At the PET-MAD-S 1.6+D3(BJ) (machine-learned potential) level, monoclinic SnPI [Cm] shows an arithmetic mean of the Voigt and Reuss shear moduli of 12.75 GPa and a Hill-averaged Young's modulus of 32.87 GPa. At the SevenNet-l3i5 (machine-learned potential) level, Na3NbS4 [P-43m] shows an arithmetic mean of the Voigt and Reuss shear moduli of 2.09 GPa, a Hill-averaged Young's modulus of 5.64 GPa, an elastic constant C11 of 16.82 GPa, an elastic constant C12 of 1.13 GPa, an elastic constant C44 of 0.47 GPa and a Hill-averaged Poisson ratio of 0.352. According to PBE+D3(BJ), monoclinic LiAsF4 [C2/m] has an arithmetic mean of the Voigt and Reuss shear moduli of 13.56 GPa, a Hill-averaged Young's modulus of 34.14 GPa and a Hill-averaged Poisson ratio of 0.259. At the SevenNet-l3i5 (machine-learned potential) level, triclinic Hf4SO7 [P1] shows an arithmetic mean of the Voigt and Reuss shear moduli of 62.25 GPa, a Hill-averaged Young's modulus of 161.4 GPa, a Hill-averaged Poisson ratio of 0.297, an isotropic aggregate VP of 4.703 km/s, a transverse elastic wave velocity in the polycrystal of 2.528 km/s and a ΘD (elastic) of 365.1 K.